1. Ca6Si2O [P21/c]: r2SCAN+rVV10 V/N 25 Å3/atom
2. YCu$_3$V$_4$O$_{12}$(321) surface [Im$\bar{3}$, no. 204]: r2SCAN meta-GGA surface formation energy 1.2 J/m2
3. CaZn$_2$Ge$_2$ [I4/mmm, no. 139]: r2SCAN meta-GGA magnetization M 0.0 Bohr magnetons per atom
4. dicopper tin trisulfide(110) surface [Cc, no. 9]: r2SCAN meta-GGA surface formation energy 0.4 J/m2
5. CdAlSbTe [Pmn21]: the study of doping limits (r2SCAN+rVV10, against HSE06's band edges) upper limit of the Fermi level under n-type doping, measured down from the CBM 0.45 eV
6. W$_4$B$_3$ [C2/m, no. 12]: r2SCAN meta-GGA calculated density 15.84 g/cc, energy relative to competing phases 106 meV atom⁻¹, energy of cohesion 7.43 eV per atom, Fermi-level density of states 0.45 per eV per atom
7. InGe63 [P-43m], no spin: r2SCAN meta-GGA ΔH$_f$ 0.0 eV per atom
8. MnAl$_5$ [P$\bar{6}$2m, no. 189]: r2SCAN meta-GGA ΔH$_f$ -0.1 eV per atom